Calculated properties

S3 Se1 Sn2 (space group #26), +1% uniaxial strain along [010] | PBE+D3(BJ) | strain energy 0.753 meV atom⁻¹ | tension-positive uniaxial stress 1.054 GPa
trigonal Te, +1.5% biaxial strain in the (10-10) plane, other dimensions held | PBEsol+D3 | strain energy 4.786 meV atom⁻¹ | mean biaxial stress (tension positive) 1.666 GPa
As2 Mg1 Sn1 (space group #160), +3% uniaxial strain along [0001], other dimensions held | MACE-MPA-0 (machine-learned potential) | strain energy 4.256 meV atom⁻¹ | tension-positive uniaxial stress 1.545 GPa
Al4 W1 (space group #8), +0.5% biaxial strain in the (010) plane | PBE | strain energy 0.616 meV atom⁻¹ | mean biaxial stress (tension positive) 1.261 GPa